Formula & Symmetry & Theory & Result \\
\hline
C$_2$H$_3$InO$_5$ & I$\bar{4}$2d & r²SCAN & refractive index for light polarized perpendicular to the c axis 1.613; index of refraction for c-polarized light 1.651 \\
RbSbB2O6 & Cc & r²SCAN & refractive index n for polarisation along θ = 46° from z, φ = 180° from x 1.646; n$_b$ 1.714; refractive index n for polarisation along θ = 44° from z, φ = 0° from x 1.736 \\
Zr2ON2 & P1 & r²SCAN & refractive index n for polarisation along θ = 47° from z, φ = −38° from x 2.632; refractive index n for polarisation along θ = 56° from z, φ = −166° from x 2.648; refractive index n for polarisation along θ = 62° from z, φ = 82° from x 2.677 \\
W$_3$MoSe$_6$S$_2$ & P3m1 & r²SCAN & refractive index for light polarized perpendicular to the c axis 3.821; index of refraction for c-polarized light 2.490 \\
MgCdS$_2$ & R3m & r²SCAN & refractive index for light polarized perpendicular to the c axis 2.132; index of refraction for c-polarized light 2.121 \\
In7S10 & R32 & r²SCAN & refractive index for light polarized perpendicular to the c axis 2.297; index of refraction for c-polarized light 2.392 \\
YInSe$_2$ & R3m & r2SCAN and r2SCAN+rVV10 & refractive index for light polarized perpendicular to the c axis 2.877; index of refraction for c-polarized light 3.150 \\
La$_4$O$_4$S$_3$ & Amm2 & r²SCAN & index of refraction for a-polarized light 2.537; n$_b$ 2.231; index of refraction for c-polarized light 2.154 \\